- monoclinic ZrO2 (space group P2_1/c, #14), Zn replacing Zr, charge -1, spin 1/2, about C1 symmetry, nucleus: Zr with 7 O at 2.02 to 2.33 Å, 4.67 Å from the atom with the most spin: HSE06 (remark: this charge is never the stable one; the isotropic part lacks core polarization) axial ⁹¹Zr hyperfine coupling b (A∥ = a + 2b) -1.17 MHz